First-principles data

r2SCAN+rVV10 gives a surface F atom (bonded to 2 Hf; 0.4 Å below the adsorbate-free surface's top heavy atom; one of 2 alike) beside adsorbed atomic O on F-terminated m-HfO2(-111) (18.3 F nm⁻²) (adsorbate coverage of 0.76 per nm²) (remark: the surface is metastable, as it has a lower form; a bond of the surface opens) a d_min(F–Hf) of 2.02 angstrom and a longest F–Hf bond length of 2.31 angstrom.